hexagonal La2O3 in P-3m1, Ca migration by the interstitial mechanism, path: the lowest for long-range travel within one plane, charge +2 | HSE06 (remark: not checked against measurements) | lowest eigenvalue of the saddle-point elastic dipole tensor relative to the orientation-averaged ground state (positive for lattice expansion) 0.9 eV | middle eigenvalue of ΔP = P_saddle − ⟨P_ground state⟩, with ⟨ ⟩ the average over orientations (positive for lattice expansion) 2.8 eV | maximum eigenvalue of the elastic dipole difference P_saddle − ⟨Pgs⟩, with ⟨ ⟩ the average over orientations (positive = expansive) 20.7 eV
single Pd adatom on 1L-MoSe2 | r2SCAN+rVV10 | closest Se separation at the energetically most favourable adsorption site 2.42 Å | adatom height at the lowest-energy site, relative to the outermost atom of the clean surface 1.34 Å | Bader charge q in the most favorable site 0.07 e | magnitude of the adatom's Hirshfeld magnetic moment (spin only) at the lowest-energy site 0.00 μ_B